| Compound | Symmetry | Theory | Result |
|---|---|---|---|
| CrB-type tantalum monoboride | - | r²SCAN | plasma energy 5.1 eV; root mean square Fermi speed 0.75 ×10⁶ m/s; states of both spins at Fermi level 0.20 per eV per atom; electron phonon coupling lambda 0.25; transport electron phonon coupling 0.25; phonon energy below which half of the transport coupling lies 23 meV |
| B2 WMo | - | r²SCAN | plasma energy 7.4 eV; root mean square Fermi speed 0.81 ×10⁶ m/s; coupling weighted logarithmic mean phonon energy 21 meV; coupling weighted root mean square phonon energy 23 meV; lambda times mean square phonon energy 180 meV²; phonon energy below which half of lambda lies 23 meV |
| HgSb2 | P-3m1, trigonal | PBEsol + spin-orbit coupling | plasma energy 5.8 eV; root mean square Fermi speed 1.01 ×10⁶ m/s; states of both spins at Fermi level 0.36 per eV per atom; electron phonon coupling lambda 0.72; transport electron phonon coupling 0.70; phonon energy below which half of the transport coupling lies 7.0 meV |
| TiW3 | Fm-3m | PBEsol + spin-orbit coupling | plasma energy 7.3 eV; root mean square Fermi speed 0.62 ×10⁶ m/s; coupling weighted logarithmic mean phonon energy 19 meV; coupling weighted root mean square phonon energy 22 meV; lambda times mean square phonon energy 170 meV²; phonon energy below which half of lambda lies 19 meV |
| D022 TaGa3 | - | PBEsol + spin-orbit coupling | plasma energy (a) 2.3 eV; plasma energy (c) 2.1 eV |
| SrNi2Si | Pmmn, orthorhombic | r²SCAN | plasma energy 4.1 eV; root mean square Fermi speed 0.59 ×10⁶ m/s; coupling weighted logarithmic mean phonon energy 19 meV; coupling weighted root mean square phonon energy 24 meV; lambda times mean square phonon energy 95 meV²; phonon energy below which half of lambda lies 20 meV |
| HfNb15 | Pm-3m, cubic | PBEsol + spin-orbit coupling | plasma energy 7.3 eV; root mean square Fermi speed 0.50 ×10⁶ m/s; coupling weighted logarithmic mean phonon energy 12 meV; coupling weighted root mean square phonon energy 16 meV; lambda times mean square phonon energy 350 meV²; phonon energy below which half of lambda lies 15 meV |
| FeB-type zirconium monogermanide | - | r²SCAN | plasma energy 2.4 eV; root mean square Fermi speed 0.49 ×10⁶ m/s; coupling weighted logarithmic mean phonon energy 19 meV; coupling weighted root mean square phonon energy 21 meV; lambda times mean square phonon energy 60 meV²; phonon energy below which half of lambda lies 19 meV |
| BaPdSi | P213, cubic | r²SCAN | plasma energy 2.2 eV; root mean square Fermi speed 0.47 ×10⁶ m/s; states of both spins at Fermi level 0.22 per eV per atom; electron phonon coupling lambda 0.18; transport electron phonon coupling 0.17; phonon energy below which half of the transport coupling lies 14 meV |
| MgPdPt4Sb | P4/mmm | r²SCAN | plasma energy (a) 4.8 eV; plasma energy (c) 4.8 eV |
| ScPtGe | Pnma, orthorhombic | r²SCAN | plasma energy 4.0 eV; root mean square Fermi speed 0.54 ×10⁶ m/s; states of both spins at Fermi level 0.36 per eV per atom; electron phonon coupling lambda 0.46; transport electron phonon coupling 0.46; phonon energy below which half of the transport coupling lies 14 meV |
| G-phase Zr6Ni16Si7 | - | r²SCAN | plasma energy 1.9 eV; root mean square Fermi speed 0.18 ×10⁶ m/s; coupling weighted logarithmic mean phonon energy 24 meV; coupling weighted root mean square phonon energy 27 meV; lambda times mean square phonon energy 170 meV²; phonon energy below which half of lambda lies 24 meV |
| Pt7Sb | Fm-3m, cubic | r²SCAN | plasma energy 3.8 eV; root mean square Fermi speed 0.26 ×10⁶ m/s; coupling weighted logarithmic mean phonon energy 6.9 meV; coupling weighted root mean square phonon energy 9.4 meV; lambda times mean square phonon energy 60 meV²; phonon energy below which half of lambda lies 6.9 meV |
| Hf2Ag | I4/mmm, tetragonal | PBEsol + spin-orbit coupling | plasma energy 3.6 eV; root mean square Fermi speed 0.48 ×10⁶ m/s; coupling weighted logarithmic mean phonon energy 9.8 meV; coupling weighted root mean square phonon energy 12 meV; lambda times mean square phonon energy 32 meV²; phonon energy below which half of lambda lies 11 meV |
| La8As4Se3S | R-3m, rhombohedral | r²SCAN | plasma energy (a) 4.0 eV; plasma energy (c) 3.9 eV |
| Y3Ni6Al2 | Im-3m, cubic | r²SCAN | plasma energy 2.2 eV; root mean square Fermi speed 0.24 ×10⁶ m/s; coupling weighted logarithmic mean phonon energy 19 meV; coupling weighted root mean square phonon energy 22 meV; lambda times mean square phonon energy 130 meV²; phonon energy below which half of lambda lies 19 meV |